{"compound": "ZrTaW2Ge2", "space_group": "P4mm", "method": "PET-OMat-S (machine-learned potential)", "remark": "without LO-TO splitting", "highest zone-center phonon frequency [cm-1]": 253}
{"compound": "monoclinic BaPbS₂", "space_group": "Pm", "method": "PET-MAD-S 1.6 (machine-learned potential)", "remark": "without LO-TO splitting", "highest zone-center phonon frequency [cm-1]": 201}
{"compound": "tetragonal LaY₄", "space_group": "I4/m", "method": "PET-OMAD-S (machine-learned potential)", "remark": "without LO-TO splitting", "highest zone-center phonon frequency [cm-1]": 121}
{"compound": "cubic SrAu₄Sb", "space_group": "F4̄3m", "method": "DFT (PBEsol)", "remark": "without LO-TO splitting", "highest zone-center phonon frequency [cm-1]": 185}
{"compound": "tetragonal MgAg₂GeSe₄", "space_group": "I4̄", "method": "PET-MAD-S 1.6 (machine-learned potential)", "remark": "without LO-TO splitting", "highest zone-center phonon frequency [cm-1]": 283}
{"compound": "VTe2", "space_group": "P-3m1", "system": "+3.6% shear strain between [1-100] and [0001]", "method": "DFT-LDA", "remark": "without LO-TO splitting", "highest zone-center phonon frequency [cm-1]": 292}
{"compound": "tetragonal MgAuZn₂", "space_group": "I4̄m2", "method": "PET-OMat-S (machine-learned potential)", "remark": "without LO-TO splitting", "highest zone-center phonon frequency [cm-1]": 247}
{"compound": "CsKNaAs", "space_group": "P-3m1", "system": "on the lattice of CsKNaP", "method": "MACE-MPA-0 (machine-learned potential)", "remark": "without LO-TO splitting", "highest zone-center phonon frequency [cm-1]": 187}
{"compound": "Co2Fe3", "space_group": "C2/m", "system": "+1.2% biaxial strain in the (001) plane", "method": "r2SCAN meta-GGA", "remark": "without LO-TO splitting", "highest zone-center phonon frequency [cm-1]": 288}
{"compound": "tetragonal SrCa₂NP", "space_group": "P4/mmm", "method": "PET-OMAD-S+D3(BJ) (machine-learned potential)", "remark": "without LO-TO splitting", "highest zone-center phonon frequency [cm-1]": 379}
{"compound": "rhombohedral ordered GaP₀.₈Sb₀.₂", "space_group": "R3m", "system": "at 3 GPa", "method": "r2SCAN meta-GGA", "remark": "without LO-TO splitting", "highest zone-center phonon frequency [cm-1]": 396}
{"compound": "cubic NbRhSi", "space_group": "F4̄3m", "method": "r2SCAN meta-GGA", "remark": "without LO-TO splitting", "highest zone-center phonon frequency [cm-1]": 291}